Computed values

ωB97M-V with measured sublimation enthalpies run on reaction Rh(cod)Cp(g) + 69/2 H2O2(g) → Rh(s) + 13 CO2(g) + 43 H2O(g), cod: 1,5-cyclooctadiene (remark: this method missed its lab check) finished: heat of reaction at 298 K (ΔH) = -113.20 eV
ωB97M-V with measured sublimation enthalpies run on the reaction MoO2Cl2(g) + 3/8 (CH3)2NNH2(g) → Mo(s) + 3/4 CO2(g) + 3/8 N2(g) + 2 HCl(g) + 1/2 H2O(g) (remark: this method missed its lab check) finished: heat of reaction at 298 K (ΔH) = -0.69 eV
ωB97M-V with measured sublimation enthalpies run on the reaction Ru(dmpd)2(g) + 14 O2(g) → Ru(s) + 14 CO2(g) + 11 H2(g), dmpd: 2,4-dimethylpentadienyl (remark: this method missed its lab check) finished: heat of reaction at 298 K (ΔH) = -57.33 eV